{"compound": "reaction MoCl4(g) + CH3OH(g) → Mo(s) + CO(g) + 4 HCl(g)", "method": "RPBE//rev-vdW-DF2", "remark": "this method missed its lab check, putting depositions too far uphill", "electronic reaction energy [eV]": 2.12, "reaction free energy with each gas at 1 bar (200 °C) [eV]": -0.07, "reaction free energy with each gas at 1 bar (300 °C) [eV]": -0.44, "reaction free energy with each gas at 1 bar (400 °C) [eV]": -0.81}
{"compound": "the reaction RhF6(g) + 3 chd(g) → Rh(s) + 3 C6H6(g) + 6 HF(g)", "system": "chd: 1,3-cyclohexadiene", "method": "RPBE//rev-vdW-DF2", "remark": "this method missed its lab check, putting depositions too far uphill", "electronic reaction energy [eV]": -8.14, "reaction free energy with each gas at 1 bar (200 °C) [eV]": -11.55, "reaction free energy with each gas at 1 bar (300 °C) [eV]": -12.21, "reaction free energy with each gas at 1 bar (400 °C) [eV]": -12.88}
{"compound": "reaction Ru(tmm)(CO)3(g) + 11/2 O2(g) → Ru(s) + 7 CO2(g) + 3 H2(g)", "system": "tmm: trimethylenemethane", "method": "RPBE//rev-vdW-DF2", "remark": "this method missed its lab check, putting depositions too far uphill", "electronic reaction energy [eV]": -22.64, "reaction free energy with each gas at 1 bar (200 °C) [eV]": -24.69, "reaction free energy with each gas at 1 bar (300 °C) [eV]": -25.05, "reaction free energy with each gas at 1 bar (400 °C) [eV]": -25.41}
{"compound": "reaction Ir(EtCp)(chd)(g) + 13/2 N2H4(g) → Ir(s) + 13 HCN(g) + 15 H2(g)", "system": "chd: 1,3-cyclohexadiene", "method": "optB88-vdW//rev-vdW-DF2", "remark": "this method missed its lab check, putting depositions too far uphill", "electronic reaction energy [eV]": 13.83, "reaction free energy with each gas at 1 bar (200 °C) [eV]": -4.20, "reaction free energy with each gas at 1 bar (300 °C) [eV]": -7.09, "reaction free energy with each gas at 1 bar (400 °C) [eV]": -10.03}